the reaction Al(CH3CH(CH2)CH3)2(Cp)* → Al(CH3CH(CH2)CH3)(Cp)* + CH3CH(CH2)CH3* on Al/Sc-terminated Al3Sc(111)
functional: harmonic transition-state theory on RPBE//rev-vdW-DF2
remark: the reactant is unbound in this method, so this means little
log10 of the forward rate constant in s⁻¹ (200 °C): 6.1
log10 of the forward rate constant in s⁻¹ (300 °C): 7.2
log10 of the forward rate constant in s⁻¹ (400 °C): 8.0

β-ZrF4(-111), reaction Zr* + 4 F* + 4 SiCl4(g) → Zr vacancy + ZrCl4(g) + 4 SiFCl3(g) at a top Zr atom (originally bonded to 6 F), 1.80 nm² cell
functional: RPBE//r2SCAN+rVV10
remark: r2SCAN+rVV10 missed its lab check on which materials etch
overall reaction energy per atom removed: -0.36 eV